DFT results

r2SCAN+rVV10 run on rhombohedral AlCdSbTe in #160, (101̄4)-oriented surface finished: surface energy per unit area = 0.7 J/m²
r2SCAN+rVV10 run on SiClF3 in Cmc21, (041) surface finished: surface energy per unit area = 0.1 J/m²
r2SCAN run on cubic CdCoGd₄ in #216, (100)-oriented surface finished: surface energy per unit area = 1.1 J/m²
r2SCAN run on orthorhombic NiLuC₂ in #38, (102)-oriented surface, spin-unpolarized finished: surface energy per unit area = 1.8 J/m²